Ir2RhCu (Pmm2) / GGA-PBEsol / resistivity at 300 K 13 μΩ cm
Nb2C (diniobium carbide) (#164) / GGA-PBEsol / volume 14 Å³ per atom
RbMgInBr6 (P312), on the lattice of RbCdInBr6 / B3PW91 / computed smallest direct gap 4.283 eV
ZrGeO4 (zirconium germanate) (#65) / DD-PBE0 / computed smallest direct gap 3.559 eV
Hg3Cd2Te5 (#160) / SevenNet-l3i5 (machine-learned potential) / elastic constant C44 10.40 GPa / Poisson's ratio (Hill average) 0.343 / longitudinal speed of sound in a polycrystal 2.749 km/s / transverse speed of sound in a polycrystal 1.344 km/s / elastic Debye temperature 135.2 K
SnAg2NiTe4 (#121) / HSE (remark: doubtful: the run may have ended in a false, metastable or unconverged electronic or spin state) / density of states within about 0.2 eV of the Fermi level 0.575 states/eV per atom
Ti4NbCo3 (P4/mmm) / GGA-PBEsol / density of states within about 0.2 eV of the Fermi level 1.049 states/eV per atom / spin polarisation near the Fermi level 4.07 % / shear modulus (Hill average) 35.95 GPa / Young's modulus (Hill average) 99.82 GPa / elastic constant C11 244.6 GPa / elastic constant C12 142.8 GPa
Si2Te3S (#8) / optPBE-vdW / energy of formation -0.2 eV per atom
Ni2GeSb (P-6m2) / PET-OMat-S (machine-learned potential) / bulk modulus 123 GPa
Cs2AgCl7 (I4/mmm), +2.4% uniaxial strain along [001], other dimensions held / GGA-PBEsol (remark: without LO-TO splitting) / top optical phonon 355 cm⁻¹
TiAg4Te4 (#121) / GGA-PBEsol / elastic constant C13 40.77 GPa / elastic constant C33 65.82 GPa / elastic constant C44 15.24 GPa / Poisson's ratio (Hill average) 0.357 / longitudinal speed of sound in a polycrystal 3.237 km/s / transverse speed of sound in a polycrystal 1.526 km/s
ZnTi2La (#123), on the lattice of LaSc2Zn / GGA-PBEsol / resistivity times mean free path, ρλ (along c) 20.33 10⁻¹⁶ Ω m²
MgTe (R-3m) / HSE06+D3(BJ) / computed band gap 2.5 eV [measured: MgTe (phase not stated): band gap = 3.49 eV]
Zr3Ca2SrN6 (#12) / HSE03 / hole mass (harmonic mean over directions) 0.408 m_e / shear modulus (Hill average) 126.5 GPa / Young's modulus (Hill average) 304.8 GPa / highest zone-centre vibration of the computed cell 619.8 cm⁻¹ / energy of mixing from CaZrN2 and SrZrN2 in the R-3m structure 13.83 meV/atom / Poisson's ratio (Hill average) 0.204
GaIn6As3Sb4 (#8) / GGA-PBEsol / lowest optical phonon at the zone centre (negative if imaginary) 32.36 cm⁻¹
BiSbTe3 (#31) / rVV10 / hole mass (harmonic mean over directions) 0.356 m_e [measured: BiSbTe3 (R-3m): hole mass = 0.14 m_e (single crystal, cyclotron mass, field normal to sample surface, p-type metallic sample, Shubnikov-de Haas oscillations)]
ZrHf2C2 (Immm) / GGA-PBEsol / density of states within about 0.2 eV of the Fermi level 0.454 states/eV per atom / shear modulus (Hill average) 123.2 GPa / Young's modulus (Hill average) 300.7 GPa / Drude plasma energy (mean over directions) 4.172 eV / resistivity times mean free path, ρλ (mean over directions) 14.04 10⁻¹⁶ Ω m² / Poisson's ratio (Hill average) 0.220
MoTiGeC3 (#156), +0.8% biaxial strain in the (0001) plane / GGA-PBEsol / density of states within about 0.4 eV of the Fermi level 0.198 states/eV per atom / energy relative to the unstrained cell 1.846 meV/atom / mean in-plane stress, positive in tension 2.852 GPa
WHfSi (#62) / r²SCAN / lattice constant a 6.911 Å / lattice constant b 3.499 Å / lattice constant c 8.158 Å / density 13.15 g/cm³ / mean distance to the nearest neighbour 2.580 Å
Ga2AlP2Sb (Imm2) / GGA-PBEsol (remark: doubtful) / hole mass (harmonic mean over directions) 0.182 m_e
Zn2Ni3As (R-3m) / GGA-PBEsol / energy of formation -0.2 eV per atom
InZnBa (#12) / PET-OMat-S (machine-learned potential) (remark: doubtful: it relaxed to a cell whose proportions differ from the given one's by over 8%) / lowest optical phonon at the zone centre (negative if imaginary) 42.42 cm⁻¹
Ba2Cu3AgO4 (C2/m) / r²SCAN+rVV10 / volume 17 Å³ per atom
Ni2PdMoGe2 (#99), -1.5% uniaxial strain along [001] / SevenNet-l3i5 (machine-learned potential) / lowest optical phonon at the zone centre (negative if imaginary) 81.41 cm⁻¹
SnSc3 (#194) / PET-OMat-S (machine-learned potential) / volume 23 Å³ per atom
Hg3S2Se (#71) / vdW-DF3-opt2 / volume 22 Å³ per atom
ferroelectric lithium niobate, +1% biaxial strain in the (11-20) plane / GW (G₀W₀@HSE06) / computed smallest direct gap 5.673 eV [measured: unstrained LiNbO3 (R3c): smallest direct gap = 4.0 eV (single crystal, 298 K, direct transition)]
KB3S5 (P1) / BEEF-vdW / bulk modulus 25 GPa
Al5P3As2 (Cm) / r²SCAN (remark: doubtful) / mean electron mass 0.32 electron masses
Ga2Al2N2PAs (#42) / SG4 / energy of formation -0.4 eV per atom
Cs3K3BrCl2I3 (Cm) / PET-OMAD-S (machine-learned potential) / energy of formation -1.8 eV per atom
LiRhPdZn (F-43m) / LDA (VWN) / density of states within about 0.2 eV of the Fermi level 0.535 states/eV per atom / mean Fermi velocity 5.306 10⁵ m/s